First-principles data

HSE06@PBE predicts that a (010) slab of Al6As4SbP (space group Cm, No. 8) (12.3 Å film) has a calculated E_gap of 1.5 eV. PBE predicts that a (11-20) slab of GaAl4PSb4 (space group R3m, No. 160) (6.4 Å film) (remark: doubtful: the gap is so narrow that the bands may be crossed or inverted) has a calculated E_gap of 0.1 eV. HSE06@PBE gives MgTaNbO6 (space group P-421m, No. 113) a calculated E_gap of 4.3 eV. PBEsol gives a (100) slab of iron diboride (space group Pnma, No. 62) (7.2 Å film) a calculated E_gap of 0.0 eV.